| compound | symmetry | functional | remark | MCA constant K from self-consistent r2SCAN calculations [MJ/m³] | E$_{MCA}$ per magnetic atom (self-consistent r2SCAN+SOC) [meV] |
|---|---|---|---|---|---|
| Co$_4$Fe$_4$C | I4/mmm | r2SCAN with spin-orbit coupling, self-consistent | - | 0.14 | 0.011 |
| CuCoCr3Te6 | P312 | r2SCAN with spin-orbit coupling, self-consistent | - | 1.94 | 0.762 |
| Fe$_{24}$BP$_{11}$ | P$\bar{6}$2m | r2SCAN with spin-orbit coupling, self-consistent | - | 1.04 | 0.106 |
| D019 GaFe$_3$ | P6$_3$/mmc | r2SCAN with spin-orbit coupling, self-consistent | - | -0.54 | -0.055 |
| FeTh | Cmcm | r2SCAN with spin-orbit coupling, self-consistent | - | 1.13 | 0.321 |
| Fe3Sb | P63/mmc | r2SCAN with spin-orbit coupling, self-consistent | - | 1.56 | 0.187 |
| V$_2$HfCr$_3$Te$_6$ | P$\bar{3}$1m | r2SCAN with spin-orbit coupling, self-consistent | - | -0.95 | -0.335 |
| Pt$_7$Pd$_6$CoFe$_4$ | Pmm2 | r2SCAN with spin-orbit coupling, self-consistent | - | 6.05 | 1.953 |
| TaFe2 | P63/mmc | r2SCAN with spin-orbit coupling, self-consistent | - | 0.56 | 0.071 |
| Mn$_2$LaPN | Cmcm | r2SCAN with spin-orbit coupling, self-consistent | - | 0.32 | 0.078 |
| Ir$_4$Co$_3$Sb | P4/mmm | r2SCAN with spin-orbit coupling, self-consistent | - | 3.44 | 0.789 |
| Co$_2$B | Pnma | r2SCAN with spin-orbit coupling, self-consistent | - | 0.85 | 0.069 |
| CrTeI | P2$_1$/m | r2SCAN with spin-orbit coupling, self-consistent | - | 0.50 | 0.278 |
| CrGeI$_4$ | P2/m | r2SCAN with spin-orbit coupling, self-consistent | hardly tested for such a crystal | 0.19 | 0.242 |
| Ga$_4$Ir$_3$Fe$_6$Mn$_3$ | Cm | r2SCAN with spin-orbit coupling, self-consistent | - | 0.75 | 0.109 |
| PtFe | Imma | r2SCAN with spin-orbit coupling, self-consistent | - | 6.77 | 1.177 |